{"compound": "In2AlAs3", "space_group": "I-4m2", "method": "r2SCAN+rVV10 with independent particles and HSE06's gap", "spread in the absorption edge across light polarizations [eV]": 0.21, "ε∞ (IPA)": 10.04, "absorption coefficient at 589 nm [per μm]": 5.68}
{"compound": "Sc5SbTe4 (001) surface", "space_group": "I4/m", "method": "r2SCAN+rVV10", "specific surface energy [J/m^2]": 0.60}
{"compound": "Sr4CdTl3", "space_group": "I4/mmm", "system": "(116) surface", "method": "GGA-PBEsol", "work function Φ [eV]": 3.03}
{"compound": "Zn2GeO4", "space_group": "Imma", "method": "r2SCAN+U", "net spin moment [μB/atom]": 0.00}
{"compound": "Ga2SbP (110) surface", "space_group": "I-42d", "method": "r²SCAN", "specific surface energy [J/m^2]": 0.68}
{"compound": "ScGaO3", "space_group": "P63cm", "method": "r2SCAN+rVV10", "lowest zone-centre optical mode frequency [1/cm]": 115, "wavenumber of the highest vibrational mode at the Brillouin zone center with TO–LO splitting [1/cm]": 741}
{"compound": "LaRuGe", "space_group": "P4/nmm", "method": "r²SCAN", "ρ(300 K) for 8 nm × 8 nm wire (r2SCAN, SOC-corrected where applicable) [μΩ cm]": 64.7, "Drude relaxation time at room temperature (r2SCAN, with any spin-orbit correction) [fs]": 6.8, "r2SCAN Ziman electron-phonon resistivity at 77 K, SOC-corrected where applicable [μΩ cm]": 13.00, "bare plasma frequency from the r2SCAN functional, after any correction for spin-orbit effects [eV]": 3.24, "relative increase in electron-phonon resistivity with temperature at room temperature in r²SCAN (spin-orbit correction included, if any) [% per K]": 0.351, "resistivity anisotropy ρ_max/ρ_min": 1.44}
{"compound": "Cu3TaSe4", "space_group": "I-42m", "method": "r2SCAN+rVV10", "bulk modulus B0 [GPa]": 75}
{"compound": "YNi4Cu8 (301) surface", "space_group": "I4/mmm", "system": "no spin", "method": "r²SCAN", "specific surface energy [J/m^2]": 1.88}
{"compound": "Fe8Ir", "space_group": "I4/mmm", "method": "r²SCAN", "ρ [g/cm3]": 9.73, "energy relative to competing phases [meV/atom]": 5, "cohesive energy (E_coh) [eV/atom]": 5.01, "DOS at the Fermi level [per eV per atom]": 0.67}
{"compound": "Y3U2Ru4", "space_group": "I4/mmm", "method": "r²SCAN", "TDDFT reflectance at 58.4 nm [%]": 4.96, "TDDFT reflectance at 30.4 nm [%]": 2.31, "absorption length at 58.4 nm (TDDFT) [nm]": 10.6, "absorption length at 30.4 nm (TDDFT) [nm]": 15.2}
{"compound": "Cd2SiO4", "space_group": "R-3", "method": "r²SCAN", "ρ [g/cm3]": 5.29, "energy relative to competing phases [meV/atom]": 62, "cohesive energy (E_coh) [eV/atom]": 4.61}